DFT results

aqueous [VO(C2HO4)(C2H2O4)(OH)(H2O)2]⁺, distorted octahedral, singlet, ligand bound by 2 carboxyl O, protonated at carboxyl O ×3; ligand, in any protonation state: oxalate | ωB97M-V/SMD//B3LYP-D4 with no outer waters | IAO charge on the most positive H 0.453 e